When PtS2Se2Ta (Cm) is calculated with DFT-r2SCAN (remark: doubtful: it includes the strain energy of another functional's geometry), the heat of formation is -0.69 eV atom⁻¹.
We ran DFT-r2SCAN on AgCuNiSn (R-3m) and found that its heat of formation is 0.06 eV atom⁻¹.
We ran DFT-HSE06 on CoNa3O2 (P4_2/mnm) and found that its heat of formation is -1.27 eV atom⁻¹.
When Al11InP2Sb10 (Amm2) is calculated with DFT-PBEsol, the heat of formation is -0.15 eV atom⁻¹.
We ran MACE-MPA-0 (machine-learned potential) on NiScSn (Pnma) and found that its heat of formation is -0.63 eV atom⁻¹.
We ran DFT-PBEsol on BaNiP3Pt (P2_1/c) and found that its heat of formation is -0.81 eV atom⁻¹.
When MgCd2S2Te (P3m1) is calculated with DFT-PBEsol, the heat of formation is -0.73 eV atom⁻¹.
We ran DFT-r2SCAN on Co2Ga3Sc (Cmcm) and found that its heat of formation is -0.36 eV atom⁻¹.
We ran mBEEF on Al6IrSi2 (P-62m) (remark: doubtful: it includes the strain energy of another functional's geometry) and found that its heat of formation is -0.29 eV atom⁻¹.
When BaNiGa2 (R-3m) is calculated with BEEF-vdW (remark: doubtful: it includes the strain energy of another functional's geometry), the heat of formation is -0.38 eV atom⁻¹.
When CaInMg (P-62m) is calculated with DFT-PBEsol, the heat of formation is -0.36 eV atom⁻¹.
We ran optB88-vdW on Al5InSe3Te3 (Cm) (remark: doubtful: it includes the strain energy of another functional's geometry) and found that its heat of formation is -0.61 eV atom⁻¹.
We ran DFT (LDA) on AlCu2Ga2NiSc2Zr (Amm2) (remark: doubtful: it includes the strain energy of another functional's geometry) and found that its heat of formation is -0.56 eV atom⁻¹.
When CsI6NbRb (F-43m) is calculated with WC, the heat of formation is -1.27 eV atom⁻¹.
When As2CuSe (P3m1) is calculated with DFT (LDA), the heat of formation is -0.03 eV atom⁻¹.
When CuMg3Pd (Cmcm) is calculated with MS-PBEl (remark: doubtful: it includes the strain energy of another functional's geometry), the heat of formation is -0.35 eV atom⁻¹.